DFT results

| crystal | symmetry | functional | remark | E_form [eV/atom] |
|---|---|---|---|---|
| Ba2CoCuN2 | Pmmm | vdW-DF2 | doubtful: it includes the strain energy of another functional's geometry | -0.47 |
| C4H7N3Te2 | P21/c | rVV10 | - | 0.06 |
| GeLaPtSi | Cmcm, orthorhombic | optB88-vdW | - | -0.96 |
| AlHfInZr | P4mm, tetragonal | PET-OMAD-S (machine-learned potential) | - | -0.38 |